r2SCAN predicts that orthorhombic titanium silver nitride Ti2AgN [Cmcm] has an absorption cross section per unit volume of a small sphere in water from 400 to 700 nm of 18 μm²/μm³ and an absorption cross section per unit volume of a small sphere in water from 700 to 1350 nm of 4.7 μm²/μm³. r2SCAN gives monoclinic Sc6O5N [C2/m] an unscreened free-electron (Drude) plasma energy of 5.24 eV, a smallest eigenvalue of the unscreened plasma frequency tensor of 4.61 eV, an energy of the lowest-lying plasmon of 3.66 eV, a transparency window width above the plasmon energy of 1.45 eV, a Q_LSP (−ε′/ε″) at 633 nm of 4.5 and a solar absorptivity of the opaque material of 15 %. r2SCAN gives monoclinic Al9Si2O16(BO3) [Cm] a modulus of rigidity of 87.2 GPa, a modulus of elasticity of 224 GPa, a Poisson ratio (ν) of 0.28, a volumetric mass density of 3.12 g/cm³, a hydrostatic bulk modulus of 168 GPa and a universal anisotropic index of 0.29. r2SCAN predicts that trigonal Y2H2S [P-3m1] has an EFG tensor eigenvalue Vzz for S of 0.24 ×10²¹ V/m², a (Vxx − Vyy)/Vzz at the S site of 0.00, an absolute value of eQV_zz/h at the sulfur nucleus of 0.403 MHz and a highest-frequency S NQR line of 0.201 MHz. r2SCAN gives tetragonal ordered La3Sn0.5Ge0.5 [P4/mmm] an interband ε2 at 0.5 eV of 51, an interband ε2 at 0.75 eV of 52, an interband ε2 at 1 eV of 48, an interband ε2 at 1.25 eV of 36, an interband ε2 at 1.5 eV of 23 and an interband ε2 at 2 eV of 23. r2SCAN predicts that tetragonal gadolinium copper arsenide GdCuAs2 [P4/nmm] has a Gd 5d projected DOS at the Fermi level (states/eV per Gd atom) of 0.14, a Gd 4f projected DOS at the Fermi level (states/eV per Gd atom) of 0.034, a Cu 3d projected DOS at the Fermi level (states/eV per Cu atom) of 0.11, an As 4s projected DOS at the Fermi level (states/eV per As atom) of 0.022 and an As 4p projected DOS at the Fermi level (states/eV per As atom) of 0.26. r2SCAN gives orthorhombic thulium platinum silicide TmPtSi [Pnma] an EFG tensor eigenvalue Vzz for Si of 2.57 ×10²¹ V/m² and a (Vxx − Vyy)/Vzz at the Si site of 0.16. r2SCAN predicts that rhombohedral Nb-Mo-Al-Sn compound Nb3Mo3AlSn [R3] has a NN Nb–Mo separation of 2.50 Å, a NN Mo–Al separation of 2.84 Å and a NN Nb–Sn separation of 2.87 Å.